DFT results

r2SCAN+rVV10 gives a single Sc atom on free-standing graphene with an O-doped divacancy (4 rim C atoms replaced by O) (at the energy maximum along the penetration reaction coordinate) a deformation energy of the sheet of 5.77 eV.